Simulation summary

## TiNb4O5 (space group P4/mmm)
r2SCAN meta-GGA results
shear modulus μ: 149 GPa
Young's modulus (Y): 373 GPa

## Mg13Ni10O24 (space group P-1)
r2SCAN+U results
shear modulus μ: 113 GPa
Young's modulus (Y): 279 GPa